Simulation summary

B3LYP predicts that ordered In₀.₂₅Al₀.₇₅As₀.₇₅Sb₀.₂₅ in Amm2 has a calculated direct gap E_g,dir of 1.790 eV. r2SCAN meta-GGA predicts that KSnSb in P63mc has a calculated direct gap E_g,dir of 0.555 eV. GW (G0W0 from r2SCAN) gives AlTiTaO6 in P42nm a calculated direct gap E_g,dir of 3.694 eV. HSE06 hybrid DFT gives Pb₃S₂Se₄Zn₃ in Cm (cell parameters taken from Cd₃Zn₃S₂Se₄) a calculated direct gap E_g,dir of 2.101 eV. HSE06+D3 predicts that SeTe₂ in R3m (+1.2% (0001) biaxial strain) has a calculated direct gap E_g,dir of 1.043 eV. In experiments on ZnTe (sphalerite, F-43m) at ambient pressure, the band gap is 2.2 eV. DFT (PBEsol) predicts that zinc telluride in Pnma (under 1 GPa pressure) has a calculated direct gap E_g,dir of 1.405 eV. DFT (PBEsol) predicts that Na2SnH5F in I4mm (remark: doubtful: the gap is so narrow that the bands may be crossed or inverted) has a calculated direct gap E_g,dir of 0.274 eV. HSE06 hybrid DFT predicts that Al₂O₅Sr₂ in P4/mmm has a calculated direct gap E_g,dir of 3.401 eV and a median optical transition energy E_med of 12.35 eV. r2SCAN meta-GGA gives Al₂BaO₆Ti in I4̄2m a calculated direct gap E_g,dir of 2.063 eV. M08-HX predicts that Ag₂Ba₂O₂Se₂Zn in I4/mmm has a calculated direct gap E_g,dir of 4.321 eV. DD-PBE0 gives F₅N₂P in Immm a calculated direct gap E_g,dir of 14.08 eV. In experiments on CdGeP2 (I-42d), the band gap is 1.8 eV (0 K). M06-SX predicts that chalcopyrite CdGeP2 in I-42d has a calculated direct gap E_g,dir of 1.832 eV.